Task: estimate the PET-OMat-S+D3(BJ) (machine-learned potential) result for NaRuO2 (R-3m, #166) (-4.5% uniaxial deformation along [0001], cell otherwise fixed).
Answer: energy relative to the unstrained structure 12.83 meV per atom and uniaxial stress σ (positive in tension) -8.579 GPa

Task: estimate the DFT (LDA) result for LaAlSi (I4_1md, #109) (biaxially strained by +2.4% in the (001) plane, cell otherwise fixed).
Answer: energy relative to the unstrained structure 13.75 meV per atom and half-trace of the in-plane stress tensor (compression negative) 4.044 GPa

Task: estimate the MACE-MPA-0 (machine-learned potential) result for HfTiN (Pmn2_1, #31) (+1.2% [010] uniaxial strain).
Answer: energy relative to the unstrained structure 1.278 meV per atom and uniaxial stress σ (positive in tension) 2.538 GPa

Task: estimate the MACE-MPA-0 (machine-learned potential) result for ordered Ge0.5Si0.5O2 (C222_1, #20) (biaxially strained by +0.5% in the (010) plane).
Answer: energy relative to the unstrained structure 0.101 meV per atom and half-trace of the in-plane stress tensor (compression negative) 0.210 GPa

Q: What does MACE-MPA-0 (machine-learned potential) give for FePt2Ni (P4/mmm, #123) (+1.2% [001] uniaxial strain)?
A: The energy relative to the unstrained structure is 0.852 meV per atom and the uniaxial stress σ (positive in tension) is 1.739 GPa.

Task: estimate the DFT (LDA) result for ordered AgInS0.5Se1.5 (C2, #5) (-2.25% uniaxial deformation along [100], cell otherwise fixed).
Answer: energy relative to the unstrained structure 3.329 meV per atom and uniaxial stress σ (positive in tension) -1.758 GPa

Task: estimate the DFT-PBEsol result for ordered Sn0.5Ge0.5S1.5Se0.5 (P1, #1) (biaxially strained by -1.5% in the (001) plane).
Answer: energy relative to the unstrained structure 0.414 meV per atom and half-trace of the in-plane stress tensor (compression negative) -0.144 GPa

Task: estimate the MACE-MPA-0 (machine-learned potential) result for SrPbSn2O6 (I-42m, #121) (+1% [001] uniaxial strain).
Answer: energy relative to the unstrained structure 0.794 meV per atom and uniaxial stress σ (positive in tension) 1.822 GPa

Q: What does SevenNet-l3i5 (machine-learned potential) give for IrCo3 (Cmmm) (-3% biaxial strain in the (001) plane)?
A: The energy relative to the unstrained structure is 32.83 meV per atom and the half-trace of the in-plane stress tensor (compression negative) is -15.10 GPa.

Q: What does DFT-PBEsol give for In3GaSbBi3 (Pmm2, #25) (-1% [100] uniaxial strain)?
A: The energy relative to the unstrained structure is 0.371 meV per atom and the uniaxial stress σ (positive in tension) is -0.375 GPa.

Task: estimate the DFT-PBEsol result for a two-dimensional crystal of VS2 (uniaxially strained in-plane by +3%, normal to a shortest lattice vector) (remark: doubtful).
Answer: energy relative to the unstrained structure 7.633 meV per atom

Q: What does DFT-PBEsol give for W3GeSi5 (Cm, #8) (biaxially strained by -3% in the (010) plane, cell otherwise fixed)?
A: The energy relative to the unstrained structure is 51.68 meV per atom and the half-trace of the in-plane stress tensor (compression negative) is -21.85 GPa.

Q: What does DFT-PBE give for GeSi2O6 (C2, #5) (biaxially strained by +1% in the (001) plane, cell otherwise fixed)?
A: The energy relative to the unstrained structure is 0.432 meV per atom and the half-trace of the in-plane stress tensor (compression negative) is 0.845 GPa.

Task: estimate the PET-OMAD-S (machine-learned potential) result for ordered CdSe0.5S0.25Te0.25 (Pmm2, #25) (-1.5% [100] uniaxial strain).
Answer: energy relative to the unstrained structure 0.908 meV per atom and uniaxial stress σ (positive in tension) -0.658 GPa

Task: estimate the revPBE result for Li2CuSb (F-43m, #216) (biaxially strained by +2% in the (001) plane, cell otherwise fixed).
Answer: energy relative to the unstrained structure 3.984 meV per atom and half-trace of the in-plane stress tensor (compression negative) 1.944 GPa

Q: What does DFT-PBEsol give for rhombohedral BiAlO3 (R3c) (-2% biaxial strain in the (0001) plane) (remark: doubtful)?
A: The energy relative to the unstrained structure is 11.91 meV per atom.

Task: estimate the SevenNet-0 (machine-learned potential) result for YBCO (YBa2Cu3O7) (-4.5% biaxial strain in the (010) plane).
Answer: energy relative to the unstrained structure 31.32 meV per atom and half-trace of the in-plane stress tensor (compression negative) -8.812 GPa

Task: estimate the EAM (force field) result for ordered W0.2Mo0.8 (Fmmm, #69) (strained +5.4% in shear between [001] and [010]).
Answer: energy relative to the unstrained structure 20.57 meV per atom and shearing stress 7.577 GPa

Task: estimate the DFT-PBE result for InBSb2 (P-4m2, #115) (biaxially strained by +1% in the (001) plane).
Answer: energy relative to the unstrained structure 1.365 meV per atom and half-trace of the in-plane stress tensor (compression negative) 0.812 GPa

Task: estimate the DFT-PBE result for rhombohedral AgBiSe2 (biaxially strained by +1.2% in the (11-20) plane).
Answer: energy relative to the unstrained structure 1.712 meV per atom and half-trace of the in-plane stress tensor (compression negative) 0.906 GPa

Task: estimate the PET-OMat-S (machine-learned potential) result for hexagonal VSi2 (biaxially strained by -4.5% in the (10-10) plane).
Answer: energy relative to the unstrained structure 78.31 meV per atom and half-trace of the in-plane stress tensor (compression negative) -23.20 GPa

Q: What does EAM (force field) give for purple plague (AuAl2) (Fm-3m) (-1.6% uniaxial strain along [001])?
A: The energy relative to the unstrained structure is -0.651 meV per atom and the uniaxial stress σ (positive in tension) is 0.626 GPa.

Q: What does rVV10 give for Sc2AlN3 (P-3m1, #164) (+1% [11-20] uniaxial strain)?
A: The energy relative to the unstrained structure is 1.094 meV per atom and the uniaxial stress σ (positive in tension) is 3.276 GPa.

Q: What does MACE-MPA-0 (machine-learned potential) give for ordered In0.5GaAl0.5O3 (R3, #146) (+2% uniaxial deformation along [0001], cell otherwise fixed)?
A: The energy relative to the unstrained structure is 3.632 meV per atom and the uniaxial stress σ (positive in tension) is 5.568 GPa.

Q: What does PBE+D3(BJ) give for MoSSe (Cm, #8) (biaxially strained by -3.6% in the (100) plane)?
A: The energy relative to the unstrained structure is 40.96 meV per atom and the half-trace of the in-plane stress tensor (compression negative) is -10.26 GPa.

Task: estimate the SevenNet-0+D3(BJ) (machine-learned potential) result for In5BN4P2 (P3m1) (+2% biaxial strain in the (0001) plane).
Answer: energy relative to the unstrained structure 5.100 meV per atom and half-trace of the in-plane stress tensor (compression negative) 2.439 GPa

Q: What does MACE-MPA-0 (machine-learned potential) give for MnFe4Ni11 (Cm, #8) (biaxially strained by +2.4% in the (010) plane, cell otherwise fixed)?
A: The energy relative to the unstrained structure is 15.64 meV per atom and the half-trace of the in-plane stress tensor (compression negative) is 8.735 GPa.

Q: What does PET-MAD-S 1.6 (machine-learned potential) give for zinc-blende GaBi (F-43m) (-3% biaxial strain in the (110) plane)?
A: The energy relative to the unstrained structure is 17.04 meV per atom and the half-trace of the in-plane stress tensor (compression negative) is -2.986 GPa.

Q: What does GFN1-xTB (tight binding) give for InGa2N3 (I-4m2, #119) (+2% [001] uniaxial strain)?
A: The energy relative to the unstrained structure is 1.410 meV per atom and the uniaxial stress σ (positive in tension) is 1.610 GPa.

Task: estimate the Stillinger-Weber (force field) result for ordered Cd0.5Hg0.5Te (P3m1, #156) (+0.5% [11-20] uniaxial strain).
Answer: energy relative to the unstrained structure 0.126 meV per atom and uniaxial stress σ (positive in tension) 0.242 GPa

Task: estimate the rigid-ion Morse (force field) result for CaZn3O4 (R3m) (-2.4% uniaxial strain along [11-20]).
Answer: energy relative to the unstrained structure -7.928 meV per atom and uniaxial stress σ (positive in tension) -0.235 GPa

Q: What does DFT-PBEsol give for ordered In0.25Ga0.75N (P3m1, #156) (biaxially strained by +1% in the (0001) plane, cell otherwise fixed)?
A: The energy relative to the unstrained structure is 2.845 meV per atom and the half-trace of the in-plane stress tensor (compression negative) is 3.846 GPa.